First-principles data

Calculations on Pd$_2$LaSb (space group Fm-3m) with PBEsol+SOC yield a D(E) averaged from about 0.2 eV below to about 0.2 eV above E$_F$ of 0.375 states/eV per atom and an average electron speed at the Fermi level of 5.200 10⁵ m/s.
With GGA-PBEsol, we obtain for V (space group Im-3m) (+1.5% uniaxial strain along [111]) a D(E) averaged from about 0.2 eV below to about 0.2 eV above E$_F$ of 1.749 states/eV per atom, an average electron speed at the Fermi level of 4.031 10⁵ m/s, an E$_{strained}$ − E$_{unstrained}$ of 0.115 meV atom⁻¹ and a stress along the uniaxial loading direction (positive for tension) of 0.815 GPa.
With GGA-PBEsol, we obtain for CrV3 (space group P4/nmm) a D(E) averaged from about 0.2 eV below to about 0.2 eV above E$_F$ of 1.310 states/eV per atom.
With r²SCAN, we obtain for PdSi$_3$ (space group Pmmn) (remark: doubtful) a D(E) averaged from about 0.2 eV below to about 0.2 eV above E$_F$ of 0.277 states/eV per atom.
With rev-vdW-DF2, we obtain for Sb$_2$Ga$_2$Se$_3$Te$_3$ (space group R3m) a D(E) averaged from about 0.2 eV below to about 0.2 eV above E$_F$ of 0.179 states/eV per atom.
Calculations on NiRu$_3$ (space group Pmm2) (-0.75% biaxial strain in the (001) plane) with r²SCAN yield a D(E) averaged from about 0.2 eV below to about 0.2 eV above E$_F$ of 0.985 states/eV per atom, an average electron speed at the Fermi level of 3.592 10⁵ m/s, an E$_{strained}$ − E$_{unstrained}$ of 2.879 meV atom⁻¹ and a mean in-plane stress (negative in compression) of -4.437 GPa.
With r²SCAN+D3(BJ)-ATM, we obtain for YPdAl5 (space group P4/mmm) (+1% uniaxial strain along [100]) a D(E) averaged from about 0.2 eV below to about 0.2 eV above E$_F$ of 0.285 states/eV per atom, an E$_{strained}$ − E$_{unstrained}$ of 1.086 meV atom⁻¹ and a stress along the uniaxial loading direction (positive for tension) of 1.920 GPa.
With PBEsol+SOC, we obtain for HfTiP (space group P-62m) (-0.5% uniaxial strain along [11-20]) a D(E) averaged from about 0.2 eV below to about 0.2 eV above E$_F$ of 0.879 states/eV per atom.
Calculations on IrCoLa (space group Imma) (at 10 GPa) with r²SCAN+SOC yield a D(E) averaged from about 0.2 eV below to about 0.2 eV above E$_F$ of 0.853 states/eV per atom.
With WC, we obtain for AlB2-type TiB$_2$ (space group P6/mmm) (+1.12% shear strain between [1-100] and [11-20]) a D(E) averaged from about 0.2 eV below to about 0.2 eV above E$_F$ of 0.135 states/eV per atom.
With HSE, we obtain for Al$_3$Cu$_2$NiZrSc$_2$ (space group Amm2) a D(E) averaged from about 0.2 eV below to about 0.2 eV above E$_F$ of 0.374 states/eV per atom.
Calculations on CdSnSeTe (space group R3m) with HSE yield a D(E) averaged from about 0.2 eV below to about 0.2 eV above E$_F$ of 0.053 states/eV per atom.